Computed values

According to r2SCAN+rVV10, the point defect Mn(Ga) (site 2 of 2) in YGa2N3 (P3m1) (on 1 of 8 sublattice sites) has a substitution energy of 0.9 eV.

At the PBE level, GaAlO3 (R-3) shows a volume of 9 Å³/atom.

At the r²SCAN level, a 2D sheet of NbMoO4 shows a work function of 7.5 eV.

According to LDA, CoNi5Cu2 (Pm) has a density of states within about 0.4 eV of the Fermi level of 1.264 states/eV per atom, a spin polarisation near the Fermi level of -52.41 % and a largest spin moment on one atom of 1.571 μB.